Computed values

crystal & space group & system & method & remark & formation enthalpy [eV per atom] \\
\hline
WFe2Al & Fm-3m & - & PET-OMat-S (machine-learned potential) & - & -0.22 \\
In4P2SbAs & P-4m2 & 1/1 superlattice & PBEsol+D3 & - & -0.13 \\
Hf4CN & I-4m2 & - & r2SCAN & doubtful: it includes the strain energy of another functional's geometry & -1.09 \\
NiAs-type CrTe & P63/mmc & - & SevenNet-l3i5 (machine-learned potential) & - & -0.09 \\